First-principles data

With r2SCAN with spin–orbit coupling, we obtain for Sc8CoAg2 in C2/m an anisotropy constant K of 0.025 MJ/m³ and a magnetic anisotropy ΔE of 0.036 meV per magnetic atom.
Calculations on Zr2V3Fe in R-3m with r2SCAN with spin–orbit coupling yield an anisotropy constant K of -0.84 MJ/m³ and a magnetic anisotropy ΔE of -0.13 meV per magnetic atom.
With r2SCAN with spin–orbit coupling, we obtain for MgCrV(PO₄)₂F₂ in P1 an anisotropy constant K of 0.062 MJ/m³ and a magnetic anisotropy ΔE of 0.034 meV per magnetic atom.
Calculations on VCo₃In₂ in P4/mmm with r2SCAN with spin–orbit coupling yield an anisotropy constant K of -0.47 MJ/m³ and a magnetic anisotropy ΔE of -0.083 meV per magnetic atom.
Calculations on Fe₆Ni₅Ga in Immm with r2SCAN with spin–orbit coupling yield an anisotropy constant K of 0.41 MJ/m³, a magnetic anisotropy ΔE of 0.032 meV per magnetic atom, a μ₀H_a of 0.61 T, a dimensionless magnetic hardness (κ) of 0.42 and a theoretical maximum energy product of 529 kJ/m³.
Calculations on Cu₂MnGeTe₂S₂ in Fmm2 with r2SCAN with spin–orbit coupling yield an anisotropy constant K of 0.015 MJ/m³ and a magnetic anisotropy ΔE of 0.018 meV per magnetic atom.
With r2SCAN with spin–orbit coupling, we obtain for W₂CoIr₅ in Amm2 an anisotropy constant K of 2.02 MJ/m³ and a magnetic anisotropy ΔE of 1.4 meV per magnetic atom.
With r2SCAN with spin–orbit coupling, we obtain for Ti₃Mn₂Ru in P4/mmm an anisotropy constant K of -0.14 MJ/m³ and a magnetic anisotropy ΔE of -0.037 meV per magnetic atom.